DFT results

With PBEsol, we obtain for YAlO2S (P4mm) (-2.4% biaxial strain in the (001) plane) an onset energy of strong light absorption (abs. coeff. 10/μm) of 4.252 eV, a R at 589 nm of 16.09 %, a real part of the complex refractive index at 589 nm of 2.339, a k (589 nm) of 0.000, a real part of the complex refractive index at 193 nm of 2.491 and a k (193 nm) of 1.190.
With PBEsol+DMFT, we obtain for Ni3Cu4 (R3m) a computed band gap Eg of 0.00 eV.
With r²SCAN, we obtain for RuPd3Co2 (P3m1) a R at 589 nm of 73.45 %, a real part of the complex refractive index at 589 nm of 2.236, a k (589 nm) of 4.818, a real part of the complex refractive index at 193 nm of 0.962 and a k (193 nm) of 1.826.
Calculations on AlB2-type CrB2 (P6/mmm) with PBEsol+SOC yield a net magnetic moment μ of 0.22 μB/atom.
With PBEsol, we obtain for YPdSb2 (P4/nmm) a ΔEf of -0.85 eV/atom.
With PBEsol, we obtain for Ga2Y3N5 (C2/m) a ΔEf of -1.08 eV/atom.
Calculations on PtCu5Al4 (P3m1) (-3.6% biaxial strain in the (0001) plane) with r²SCAN yield a strain component in the direction normal to (0001) of 2.575 %.
With r²SCAN-L, we obtain for Rh8Fe (I4/mmm) a density of electronic states g(E) within roughly 0.2 eV on either side of the Fermi level of 1.272 states/eV per atom, a spin polarization near the Fermi level of 20.14 % and a largest local spin magnetic moment μ_spin of 2.755 μB.
With PET-MAD-S 1.6 (machine-learned potential), we obtain for RbMgIrCl6 (P312) an isotropic shear modulus μ (Hill approximation) of 10.06 GPa, a VRH-averaged elastic modulus E of 26.03 GPa, a C11 of 44.07 GPa, a C12 of 17.05 GPa, a C13 of 12.44 GPa and a C33 of 25.74 GPa.
With LDA, we obtain for Pb2TiO4 (I4/mmm) (at 12 GPa) a computed band gap Eg of 1.04 eV.
Calculations on TiNb2MoS8 (Imm2) (at 1.5 GPa) with r²SCAN+D3(BJ) yield a unit-cell edge length a of 3.261 angstrom, a lattice parameter b of 23.71 angstrom, a cell parameter along the c axis of 5.706 angstrom, a ρ of 4.412 g cm⁻³, a mean nearest-neighbour distance of 2.429 angstrom and a d_min(Nb–first shell) of 2.451 angstrom.
With HSE06, we obtain for InGaCuO4 (R3m) (remark: doubtful) a computed band gap Eg of 1.07 eV.
Calculations on RbZnP (P-6m2) with r²SCAN0+SOC yield a computed band gap Eg of 2.21 eV.
With r²SCAN, we obtain for HfSnPt2S8 (P2/m) (-2% biaxial strain in the (001) plane) a computed band gap Eg of 0.20 eV.
Calculations on TaZnAl2 (P4/mmm) with BLYP yield a K0 of 112 GPa.
Calculations on Li2BaNb2O7 (I4/mmm) with HSE06 yield a computed band gap Eg of 2.99 eV.
With PBEsol, we obtain for VWO4 (Pmn21) a density of electronic states g(E) within roughly 0.4 eV on either side of the Fermi level of 0.460 states/eV per atom, a spin polarization near the Fermi level of 33.40 %, an isotropic shear modulus μ (Hill approximation) of 54.77 GPa, a VRH-averaged elastic modulus E of 139.6 GPa, a largest local spin magnetic moment μ_spin of 1.148 μB and a νH of 0.274.
With PBEsol, we obtain for Cr4Al2SiC (P-6m2) a volume per atom of 11.7 Å^3/atom.
With optB88-vdW, we obtain for Pt2NiAgCo8 (P2/m) a net magnetic moment μ of 1.22 μB/atom.
Calculations on Cu2CdSiS4 (Aem2) with r²SCAN+SOC (remark: doubtful: it includes the strain energy of another functional's geometry) yield a relative energy vs. I-42m ordering of 136.5 meV atom⁻¹.
Calculations on Sn2HfSSe5 (P3m1) with rVV10 yield an electron effective mass of 0.41 mₑ.
With HSE06, we obtain for NaClF (I4/mmm) (+0.8% biaxial strain in the (110) plane) a strain component in the direction normal to (110) of -0.608 %.
With PBEsol+DMFT, we obtain for Ba6Mo2N6O (R-3) a largest paramagnetic-state d-shell local moment at long times of 0.031 μB and a largest unscreened (instantaneous) d-shell local moment of 1.630 μB.
With LAK, we obtain for V4AuAsO2 (P-6m2) (on the lattice of Ti4AuAsO2) a computed band gap Eg of 0.00 eV.